[DFT-HSE06] o-hafnium oxide [Pca21], Ta_Hf-N_O, charge +1, spin 1/2, on the O site with 3 Hf at a mean 2.10 Å, about C1 symmetry, nucleus: O with 3 Hf at 2.03 to 2.15 Å, 2.84 Å from the atom with the most spin (remark: the electron may be partly the host's own): isotropic part of the ¹⁷O hyperfine tensor = -7.02 MHz, anisotropic ¹⁷O hyperfine coupling constant b (A∥ = a + 2b) = -3.20 MHz, eQV_zz/h at the ¹⁷O nucleus = 2.02 MHz, η = 0.77, spin-up minus spin-down electron count in the atom's Voronoi cell = 0.017 electrons, N_s↑ − N_s↓ in the atom's PAW sphere = 0.001 electrons